{"formula": "HfO2 with an amorphous structure", "case": "reaction Hf-O + H2 → Hf-H + H-O of one molecule with one Hf-O bond, for cleavage of one 1.92 Å bond selected for a low transition-state energy, where the attacked Hf has 7 O neighbors and the departing O has 2 Hf neighbors, with an Hf–O–Hf angle of 113°", "xc": "r²SCAN on r²SCAN+rVV10 geometries", "remark": "the same calculation in r2SCAN+rVV10 missed its lab check on reaction energies; a learned potential made the glass; other bonds change too; the search is unsure in glasses with a metal; the attacked bond doesn't fully break", "ΔrE relative to the infinitely separated molecule and glass, negative if exoergic [eV]": 0.41}
{"formula": "amorphous InGaZnO_x (In/Ga/Zn molar ratio 2/1/1)", "case": "O atom (of a hydroxyl; neighbours Zn at 2.02 Å (which has 4 O), Zn at 2.09 Å (5 O), In at 2.17 Å (6 O); H at 0.996 Å; 1.0 Å from the defect) at interstitial H (charge +1; as a hydroxyl; nearest metals Zn at 2.4 Å, In at 2.6 Å, Zn at 2.6 Å, Ga at 2.7 Å and In at 2.8 Å)", "xc": "r²SCAN with a full core hole", "remark": "such values missed their lab check; a learned potential made the glass; includes a lasting rearrangement of the glass", "O K-edge absorption onset shift relative to the same atom without the defect [eV]": 1.76, "O K-edge XAS spectral centroid relative to that of the same atom in the absence of the defect [eV]": 1.15}